DFT results

compound, case, method, remark, result
clean surface of Al2O3 in the amorphous phase, "surface Al atom (bonded to 4 O; 2.4 Å below the adsorbate-free surface's top heavy atom) beside reacted ZnEt2 (split into C2H5Zn (on O) and C2H5 (on Al)), adsorption density 0.90 nm⁻²", HSE06 ΔSCF on r²SCAN+rVV10 geometries, "its lab check passed, but had no case like this; one small patch, and a learned potential made the glass; other products may be lower", core-level Al 2p3/2 binding-energy shift (relative to the substrate's own line) 0.39 eV
hydroxylated (-111) facet of m-HfO2 bearing 2.3 terminal and 2.3 bridging OH groups plus 2.3 adsorbed H2O per nm², "Al atom (in C4H10AlO; bonded to O and C, and to 2 O of the surface) of the adsorbed product of the step O-H* + AlMe2(OiPr) → O-AlMe(OiPr)* + CH4, adsorption density 0.76 nm⁻²", PBEsol ΔSCF on r²SCAN+rVV10 geometries, not checked against measurements; the product may have lower forms, core-level Al 2p3/2 binding-energy shift (relative to Al bonded to O and 2 C in gaseous AlMe2(OiPr)) -0.71 eV
clean AlN(10-10) surface, "surface Al atom (bonded to 3 N, and to F of the adsorbate; 0.1 Å above the adsorbate-free surface's top heavy atom; one of 2 alike) beside reacted BF3 (split into BF2 (on Al and N) and F (on Al)), adsorption density 1.08 nm⁻²", HSE06 ΔSCF on r²SCAN+rVV10 geometries, "its lab check passed, but had no case like this; other products may be lower", core-level Al 2p3/2 binding-energy shift (relative to the substrate's own line) 0.97 eV